Simulation summary

Si(111), with one F on each top Si atom, etch step (*Si)3SiF + H(g) → (*Si)2SiHF + *Si• (H• breaking the Si-Si back bond), 1.15 nm² cell
functional: HSE06-D3(BJ)//r²SCAN+rVV10 with a CCSD(T) cluster correction
remark: not checked against measurements
energy of adsorption before the reaction step (negative if bound): -0.01 eV

amorphous-phase HfO2, θ(F) = 6.7 nm⁻², ligand transfer F* + NbCl5 → Cl* + NbFCl4, which hands Cl to a top Hf atom (originally bonded to 5 F and 1 O), 1.19 nm² supercell
functional: rev-vdW-DF2//r²SCAN+rVV10
remark: not checked against measurements; one patch of a glass that a learned potential made; the surface is metastable, as it has a lower form
energy of adsorption before the reaction step (negative if bound): -1.11 eV
energy of the adsorbed product state with respect to the separated reactants: -0.51 eV

bare AlN(10-10) slab, etch step *NH + HBr(g) → Br (on 1 Al) + *NH-H (HBr splitting its H-Br bond; once the site has reacted with 1 HBr), cell area 0.93 nm²
functional: rev-vdW-DF2//r²SCAN+rVV10
remark: not checked against measurements
energy change on adsorption of the intact reactant (negative if bound): -0.66 eV
reaction energy from separated reactants to product: -2.11 eV

amorphous SiO2 with 4.1 Si-CH3 per nm², etch step (*O)3Si(CH3) + HCl(g) → (*O)2SiCl(CH3) + *OH (HCl breaking the Si-O back bond), at the Si that starts bonded to O at 1.62, O at 1.64, O at 1.67 and C at 1.85 Å, whose 1.62 Å bond breaks, 1.45 nm² cell
functional: HSE06-D3(BJ)//r²SCAN+rVV10
remark: not checked against measurements; one patch of a glass that a learned potential made; one site of one small amorphous model
energy change on adsorption of the intact reactant (negative if bound): -0.33 eV
reaction energy ΔE at the best site identified (product minus isolated reactants): -1.63 eV

Ge(110)-H surface, reaction SiH3(g) + H* → SiH4(g) (abstraction by a radical) at a surface Ge atom, 1.36 nm² supercell
functional: HSE06-D3(BJ)//r²SCAN+rVV10
remark: not checked against measurements; the surface has already gained unpaired spins
energy of adsorption before reaction, with negative values for bound states: -0.26 eV

Mo(110), with half a layer of O in threefold hollows (2×1), reaction Ti(NMe2)4 → Ti(NMe2)3* + NMe2* (dissociative adsorption), 1.12 nm² cell
functional: RPBE//r²SCAN+rVV10
remark: not checked against measurements
energy of adsorption before reaction, with negative values for bound states: 1.61 eV
reaction energy relative to the separated reactants: 1.46 eV
ΔE_rxn from the separated reactants to the product, at the most favourable site found: 0.36 eV

Si0.5Ge0.5(100)-(2×1), with one F on each dimer atom, etch step (*Ge)2(*SiF)GeF + HF(g) → (*Ge)2GeF2 + *SiHF (HF breaking the Ge-Si dimer bond), 1.22 nm² supercell
functional: rev-vdW-DF2//r²SCAN+rVV10
remark: not checked against measurements; one random arrangement of the alloy
energy of adsorption before the reaction step (negative if bound): -0.35 eV
reaction energy from the separated reactants to the product: -0.72 eV

4H-polytype SiC, (0001) surface with bilayer steps, remaining dangling bonds terminated by H, reaction SiCl2(g) → SiCl2* (addition to dangling bonds; one Si atom bonds to the bare site) at a bare C atom at a step's edge, neighbouring C site occupied by H, cell area 2.62 nm²
functional: ωB97M-V//r²SCAN+rVV10 with a CCSD(T) cluster correction
remark: not checked against measurements
energy of adsorption before reaction, with negative values for bound states: -0.35 eV
reaction energy relative to the separated reactants: -1.71 eV

fluorinated bixbyite In2O3(111), with 3.4 F per nm², ligand transfer F* + Si(CH3)4 → CH3* + SiF(CH3)3, which hands CH3 to a top In atom (originally bonded to 3 O and 3 F), 1.78 nm² cell
functional: rev-vdW-DF2//r²SCAN+rVV10
remark: not checked against measurements
energy of adsorption before the reaction step (negative if bound): -0.29 eV
reaction energy from the separated reactants to the separated products: 0.30 eV
energy of the adsorbed product state with respect to the separated reactants: -0.21 eV
product desorption energy: 0.51 eV

NH2/NH-terminated β-Si3N4(0001) (6.0 NH2 nm⁻², 6.0 NH nm⁻²), reaction N-H* + Si2Cl6 → N-Si(SiCl3)Cl2* + HCl (first ligand exchange; SiCl3 = trichlorosilyl), 1.50 nm² supercell
functional: r²SCAN+rVV10
remark: not checked against measurements
energy of adsorption before reaction, with negative values for bound states: -0.78 eV

clean (101) surface of anatase TiO2, ligand transfer O* + NbF5 → O-NbF4* + F*, which hands F to a top Ti atom (originally bonded to 5 O), 1.55 nm² supercell
functional: ωB97M-V//r²SCAN+rVV10
remark: not checked against measurements
energy of adsorption before the reaction step (negative if bound): -2.13 eV
reaction energy from the separated reactants to the product: -1.89 eV
ΔE (separated reactants → product, best site): -2.05 eV

adsorbate-free GaN(10-10), reaction In(CH3)3(g) → In(CH3)2* + CH3* (dissociative adsorption; In(CH3)2 goes to the N atom and CH3 to the Ga atom) at two bonded surface atoms (bare Ga and bare N), 1.32 nm² supercell
functional: HSE06-D3(BJ)//r²SCAN+rVV10
remark: not checked against measurements
energy of adsorption before reaction, with negative values for bound states: -1.93 eV
reaction energy relative to the separated reactants: -2.79 eV

α-AlF3(01-12) at its sixfold site, ligand transfer F* + Si(CH3)4 → CH3* + SiF(CH3)3, which hands CH3 to a top Al atom (originally bonded to 6 F), 1.92 nm² cell
functional: RPBE//r²SCAN+rVV10
remark: not checked against measurements
energy of adsorption before the reaction step (negative if bound): 0.12 eV
energy of the adsorbed product state with respect to the separated reactants: 1.70 eV
ΔEr between separated reactants and separated products, surface in its lowest-lying structure found: 0.48 eV